DFT results

We ran HSEsol on Pb₃ZrSn₂O₉ (Cm, No. 8) and found that its calculated direct gap Eg,dir is 4.133 eV.